{"formula": "Sr3Ni4Sb4", "sg": "I-42m", "xc": "r²SCAN", "DOS near EF (about ±0.4 eV) [states/eV per atom]": 0.619}
{"formula": "Hf4Zr3C3N4", "sg": "Cm", "xc": "HSE03", "DOS near EF (about ±0.4 eV) [states/eV per atom]": 0.212}
{"formula": "TaW5Mo6", "sg": "Immm", "xc": "r²SCAN", "DOS near EF (about ±0.4 eV) [states/eV per atom]": 0.454}
{"formula": "NbMo3S2Se6", "sg": "P-6m2", "case": "Se-site I (ISe) (site 3 of 3), 1-in-18 replacement", "xc": "r²SCAN", "DOS near EF (about ±0.4 eV) [states/eV per atom]": 0.339}